h-BN [No. 194], complex formed by a B-on-N antisite defect and Si replacing B (B_N–Si_B), at the measured lattice, charge 0, spin 1/2, about Cs symmetry, nucleus: B with 2 B at 1.61 Å and 1 Si at 1.76 Å, part of the defect and with the most spin; DFT-HSE06 (remark: in a test radical the isotropic part was over 25% off the all-electron value); isotropic ¹¹B hyperfine coupling constant: 242 MHz; axial part b of the boron-11 hyperfine tensor (where A∥ = a + 2b): 23.1 MHz